DFT results

With transition-state theory on optB88-vdW//r2SCAN+rVV10, we obtain for the reaction O-H* + SnCl4 → O-SnCl3* + HCl on methylated a-SiO2 (SiOCH model) with 2.8 Si-CH3 and 1.4 OH per nm² (1.45 nm² slab cell, gas phase at 10 Pa) (remark: not checked against measurements; one patch of a glass that a learned potential made; the slab may have a lower form) an Ea for desorption of the gaseous product (Arrhenius, 250 °C) of 0.30 eV and a decadic logarithm of the rate constant for release of the gaseous product from the surface in s⁻¹ at 250 °C of 11.5.

Calculations on the reaction [C5H7O2]* + Ru(dmbd)(CO)3 → [C5H7O2]Ru(dmbd)(CO)2* + CO (Ru(dmbd)(CO)3 = tricarbonyl(2,3-dimethylbutadiene)ruthenium) at a full inhibitor layer of acetylacetone (enol) (bound by Hacac + NH2* → C5H7O2* + NH3; 3.4 per nm²), less one molecule per cell, on amorphous Si3N4 with 4.3 NH2 and 4.3 NH per nm² (1.16 nm² cell, gas at 10 Pa) with transition-state theory on HSE06-D3(BJ)//r2SCAN+rVV10 (remark: not checked against measurements; its edge-sharing tetrahedra may be unusually reactive; one patch of a glass that a learned potential made; the slab has a lower form; with estimated vibrations) yield an Ea for desorption of the gaseous product (Arrhenius, 250 °C) of 0.16 eV and a decadic logarithm of the rate constant for release of the gaseous product from the surface in s⁻¹ at 250 °C of 12.7.